Simulation summary

| crystal | symmetry | functional | refractive index (RI) | double refraction | observed |
|---|---|---|---|---|---|
| N$_4$NaScZr$_2$ | R-3m | r2SCAN, of the electrons alone, at long wavelengths | 2.763 | 0.664 | - |
| Br$_2$O$_4$Zn | I-42d | r2SCAN, of the electrons alone, at long wavelengths | 1.883 | 0.274 | - |
| PbHgSeCl2 | Cmcm | r2SCAN, of the electrons alone, at long wavelengths | 2.487 | 0.265 | - |
| CaPO3 | C2/m | r2SCAN, of the electrons alone, at long wavelengths | 1.704 | 0.048 | - |
| Cd$_2$O$_{12}$Rb$_2$W$_3$ | R3 | r2SCAN, of the electrons alone, at long wavelengths | 1.694 | 0.009 | - |
| Li2TiWO6 | R3 | r2SCAN, of the electrons alone, at long wavelengths | 2.272 | 0.073 | - |
| PtN$_2$ (platinum dinitride) | Pa-3 | r2SCAN, of the electrons alone | 4.229 | 0.000 | - |
| Sr3TiNb2O10 | Cmcm | PBEsol, of the electrons alone, at long wavelengths | 2.331 | 0.123 | - |
| beta-silver monoiodide | P6$_3$mc | r2SCAN, of the electrons alone, at long wavelengths | 2.141 | 0.013 | refractive index = 2.22 (wurtzite), size of the birefringence = 0.01 (iodyrite, single crystal, at 589 nm) |
| AcSe$_2$Tl | I4$_1$/amd | r2SCAN, of the electrons alone | 2.688 | 0.260 | - |
| GeNa$_2$O$_5$Ti | Ima2 | r2SCAN, of the electrons alone, at long wavelengths | 1.954 | 0.125 | - |
| AgCs$_3$O | P6$_3$/mmc | r2SCAN, of the electrons alone | 2.181 | 0.085 | - |
| AsCsO$_6$W | P312 | r2SCAN, of the electrons alone, at long wavelengths | 1.862 | 0.361 | - |
| LiS$_2$Sc | Cmmm | r2SCAN, of the electrons alone, at long wavelengths | 2.624 | 0.098 | - |
| CdZn(SeCN)$_4$ (zinc cadmium selenocyanate) | I-4 | r2SCAN, of the electrons alone, at long wavelengths | 1.847 | 0.073 | - |
| Li$_2$O$_{13}$W$_4$ | C2 | r2SCAN, of the electrons alone, at long wavelengths | 2.089 | 0.397 | - |